Task: estimate the LAK on r2SCAN geometries result for an O atom (bonded to 2 In and 1 Zn; 3.94 Å from the defect) at an O vacancy (charge +2; the missing O was bonded to 4 In; nearest metals In at 2.1 Å, In at 2.2 Å, In at 2.4 Å, In at 2.8 Å and Zn at 3.0 Å) in In-Zn-O in the amorphous phase (In:Zn at. ratio 1:2) (remark: such values missed their lab check; a learned potential made the glass; includes a lasting rearrangement of the glass).
Answer: quadrupole coupling C_Q of ¹⁷O 4.27 MHz

Task: estimate the scalar-relativistic Hartree-Fock result for the Cl–Pd pair (neutral atoms, isolated) (pair energy minus the sum of the isolated-atom energies, lowest state found) (remark: not checked against measurements).
Answer: interaction energy (0.25 Å apart) 8348.3 eV, interaction energy (0.3 Å apart) 5553.1 eV, interaction energy (0.35 Å apart) 3845.0 eV, interaction energy (0.4 Å apart) 2677.4 eV, interaction energy (0.45 Å apart) 1920.3 eV and interaction energy (0.5 Å apart) 1415.8 eV